Computed values

We ran r²SCAN+D3(BJ)-ATM on the point defect Bi_{Zr} in rutile-type ZrO2 (1 out of 8) (remark: doubtful) and found that its net spin moment of the cell is 0.499 μB and its largest spin moment on one atom is 0.065 μB.
When hexagonal Ni2PAs [P-6m2] is calculated with PET-OMat-S (machine-learned potential), the shear modulus (Hill average) is 48.28 GPa, the Young's modulus (Hill average) is 130.8 GPa, the elastic constant C11 is 209.3 GPa, the elastic constant C12 is 134.6 GPa, the elastic constant C13 is 108.0 GPa and the elastic constant C33 is 231.7 GPa.